Computed values

| Crystal | Case | Theory | Remark | Result |
|---|---|---|---|---|
| (100) face of bare copper | ordered monolayer of the thiol C12H23F3S (R-SH → RS* + ½ H2, R = 12,12,12-trifluorododecyl), coverage 3.94 molecules nm⁻², 1 per surface cell | rev-vdW-DF2 | not checked against measurements; without the metal adatoms that real thiolates bind | reaction energy per molecule relative to the uncoated surface and gas-phase molecules (negative = favorable) -2.47 eV; area-normalised energy of reaction between the uncoated substrate and the vapour (negative when exothermic) -9.7 eV/nm² |
| bare (0001) surface of α-Al2O3 | ordered monolayer of the phosphonic acid C2H7O3P (R-PO(OH)2 → RPO3H* + H*, R = ethyl, H* on a surface anion), coverage 2.56 molecules nm⁻², 1 per surface cell | r²SCAN+rVV10 on rev-vdW-DF2 geometries | not checked against measurements; protons moved, so the layer isn't quite the equation's product; includes a rearrangement of the surface | reaction energy per molecule relative to the uncoated surface and gas-phase molecules (negative = favorable) -4.83 eV |
| anatase-type TiO2 with a clean exposed (101) plane | ordered monolayer of the thiol C10H5F17S (R-SH → RS* + H*, R = 1H,1H,2H,2H-perfluorodecyl, H* on a surface anion), coverage 2.07 molecules nm⁻², 2 per surface cell | BEEF-vdW on rev-vdW-DF2 geometries | not checked against measurements; protons moved, so the layer isn't quite the equation's product | reaction energy per molecule relative to the uncoated surface and gas-phase molecules (negative = favorable) -1.40 eV |
| bare Ru(0001) | ordered monolayer of the amine C6H7N (R-NH2 → RNH2*, R = phenyl), 4.54 molecules per nm², 2 per cell | rev-vdW-DF2 | not checked against measurements; not every molecule is bonded to the surface | reaction energy per molecule relative to the uncoated surface and gas-phase molecules (negative = favorable) -1.04 eV; area-normalised energy of reaction between the uncoated substrate and the vapour (negative when exothermic) -4.7 eV/nm² |
| bare (100)-oriented TiN surface | ordered monolayer of the amine C6H7N (R-NH2 → RNH2*, R = phenyl), coverage 4.48 molecules nm⁻², 2 per surface cell | BEEF-vdW on rev-vdW-DF2 geometries | not checked against measurements | reaction energy per molecule relative to the uncoated surface and gas-phase molecules (negative = favorable) -0.62 eV; work function Φ of the uncoated substrate 3.14 eV |
| pristine (-111) facet of monoclinic-phase HfO2 | ordered monolayer of the thiol C10H5F17S (R-SH → RS* + H*, R = 1H,1H,2H,2H-perfluorodecyl, H* on a surface anion), coverage 2.29 molecules nm⁻², 1 per surface cell | r²SCAN+rVV10 on rev-vdW-DF2 geometries | not checked against measurements | reaction energy per molecule relative to the uncoated surface and gas-phase molecules (negative = favorable) -2.58 eV |
| (110) face of bare molybdenum | ordered monolayer of the alkyne C20H38 (R-C≡CH → RCC* + ½ H2, R = octadecyl), coverage 3.58 molecules nm⁻², 1 per surface cell | r²SCAN+rVV10 on rev-vdW-DF2 geometries | not checked against measurements | reaction energy per molecule relative to the uncoated surface and gas-phase molecules (negative = favorable) -5.19 eV; work function Φ of the uncoated substrate 4.76 eV |
| (110) face of bare tungsten | ordered monolayer of the carboxylic acid C7H6O2 (R-COOH → RCOO* + ½ H2, R = phenyl), coverage 4.04 molecules nm⁻², 2 per surface cell | optB88-vdW on rev-vdW-DF2 geometries | not checked against measurements | reaction energy per molecule relative to the uncoated surface and gas-phase molecules (negative = favorable) -2.68 eV |